Computed values

Within MACE-MPA-0+D3(BJ) (machine-learned potential), wurtzite cadmium monosulfide (space group P6_3mc) (under +6.75% shear between [11-20] and [0001]) is found to have a lowest optical phonon at the zone centre (negative if imaginary) of 34.05 cm⁻¹. Within PET-OMat-S (machine-learned potential), TiMnB (space group Fmmm) is found to have a lowest optical phonon at the zone centre (negative if imaginary) of -263.4 cm⁻¹. RuAl2 (space group I4/mmm) (uniaxial strain ∥ [100]: +1%) was studied in SevenNet-0 (machine-learned potential), where its lowest optical phonon at the zone centre (negative if imaginary) equals 151.5 cm⁻¹. Within CHGNet 0.3.0 (machine-learned potential), TiTaO4 (space group R-3m) is found to have a lowest optical phonon at the zone centre (negative if imaginary) of 67.02 cm⁻¹. Within rev-vdW-DF2, Sn2GeSe6 (space group P-31m) (+2.4% (0001) biaxial strain) is found to have a lowest optical phonon at the zone centre (negative if imaginary) of 50.00 cm⁻¹. BaHCl (space group P63/mmc) was studied in PET-OMAD-S (machine-learned potential), where its lowest optical phonon at the zone centre (negative if imaginary) equals 64.42 cm⁻¹. Ba2SbF (space group P4/mmm) was studied in SevenNet-0 (machine-learned potential), where its lowest optical phonon at the zone centre (negative if imaginary) equals 31.67 cm⁻¹. SnPb4Ge5 (space group I-4) was studied in PET-OMAD-S (machine-learned potential), where its lowest optical phonon at the zone centre (negative if imaginary) equals 31.20 cm⁻¹. NiAs-type manganese monoselenide was studied in r2SCAN, where its lowest optical phonon at the zone centre (negative if imaginary) equals 93.09 cm⁻¹. SiGe2C (space group P-4m2) (uniaxial strain ∥ [100]: +1.5%) was studied in PET-MAD-S 1.6 (machine-learned potential), where its lowest optical phonon at the zone centre (negative if imaginary) equals 143.0 cm⁻¹. Within PBEsol, trisodium arsenide (Na3As) (space group P6_3/mmc) (keeping the Na3Sb lattice) is found to have a lowest optical phonon at the zone centre (negative if imaginary) of 51.56 cm⁻¹. Within GFN1-xTB (tight binding), InGaP2 (space group P3m1) (+1.6% (0001) biaxial strain) is found to have a lowest optical phonon at the zone centre (negative if imaginary) of 55.56 cm⁻¹. Within MACE-MPA-0 (machine-learned potential), a sheet of SnGeSe2 (+1% uniaxial strain along a shortest lattice vector) is found to have a lowest optical phonon at the zone centre (negative if imaginary) of 54.98 cm⁻¹. lanthanum aluminium oxide (LaAlO3) (space group P3m1) was studied in PBE, where its lowest optical phonon at the zone centre (negative if imaginary) equals 108.0 cm⁻¹. Ti3Nb3C4 (space group P-3m1) was studied in MACE-MPA-0 (machine-learned potential), where its lowest optical phonon at the zone centre (negative if imaginary) equals -77.01 cm⁻¹. PbAs2O6 (space group P-31m) (keeping the HgAs2O6 lattice) was studied in PET-OMat-S (machine-learned potential), where its lowest optical phonon at the zone centre (negative if imaginary) equals 104.9 cm⁻¹.